Calculated properties

## galena (PbS)
r²SCAN+rVV10 results
larger of the average electron and hole effective masses: 0.19 m₀

## RuBe<sub>3</sub>AlB in R3m, No. 160
hybrid DFT (HSE06) results
HSE06 minimum same-k energy spacing from the lowest conduction band to the next near the conduction band minimum (up to 5 eV): 2.77 eV

## monoclinic TiO
DFT (PBEsol) results
shear modulus G: 114 GPa
Young's modulus E: 291 GPa

## LiGaGe<sub>2</sub>N<sub>4</sub> in I-42m, No. 121
hybrid DFT (HSE06) results
computed smallest direct gap: 3.47 eV
ρ: 5.33 g/cm³
formation energy with respect to competing phases: 33 meV per atom

## BaLa<sub>2</sub>ZnS<sub>5</sub> in I4/mcm, No. 140
hybrid DFT (HSE06) results
computed bandgap energy: 2.3 eV

## LuCuO3 in Ama2
r²SCAN+U results
formation energy: -2.3 eV atom⁻¹

## Sc<sub>2</sub>TiN<sub>3</sub> in Immm, No. 71
DFT (r2SCAN) results
formation energy: -2.1 eV atom⁻¹

## V<sub>2</sub>Mo in I4/mmm, No. 139, (101) facet
DFT (r2SCAN) results
E<sub>vac</sub> − E<sub>F</sub>: 3.9 eV

## LiAlO2 in Ia-3d
DFT (r2SCAN) results
ρ: 2.24 g/cm³
formation energy with respect to competing phases: 46 meV per atom
cohesive energy: 5.63 eV atom⁻¹
lab value: LiAlO2 (phase not stated): density = 2.554 g/cm³

## Li<sub>2</sub>Ti<sub>2</sub>O<sub>3</sub> in R-3m, No. 166
HSE06 with spin-orbit coupling where it matters, at 300 K results
valence-band DOS effective mass m<sub>d</sub>* from HSE06: 0.57 m₀

## NaMg4Ag3Sb4 in P-43m
hybrid DFT (HSE06) results
computed bandgap energy: 0.1 eV

## Cs<sub>3</sub>BaBi<sub>4</sub>O<sub>12</sub> in Im-3m, No. 229
r²SCAN+rVV10, from the Fermi surface results
mean intraband plasma frequency: 2.74 eV